DFT results

Crystal & Symmetry & Theory & Result \\
\hline
CaZn3Al2 & P6/mmm & r2SCAN & electrons per atom (filled shells, Zn 3d) 9.9; band centre from the Fermi level (filled shells, Zn 3d) -8.11 eV; electrons per atom (filled shells, Al 3p) 3.1; band centre from the Fermi level (filled shells, Al 3p) -3.89 eV \\
SrSnGe & P63/mmc & r2SCAN & interband ε2 (3 eV) 21; interband ε2 (5 eV) 6.9 \\
Sc3Si2 & P4/mbm & r2SCAN & unscreened plasma energy of free electrons 2.68 eV; least unscreened plasma energy over polarisations 2.27 eV; lowest plasmon 15.63 eV; sunlight absorbed by an opaque piece 50 %; daylight through a 10 nm film 24 %; width of hyperbolic range 0.00 eV \\
BiMgPaO$_{6}$ & P312, no. 149 & r2SCAN with spin–orbit coupling & valence spin splitting 33 meV; conduction spin splitting 16 meV; conduction spin splitting coefficient α 0.25 eV Å \\